Simulation summary

Task: estimate the r2SCAN+U result for Cu$_{2}$InMoO$_{4}$ (R$\bar{3}$m).
Answer: V/N 13.4 Å³ per atom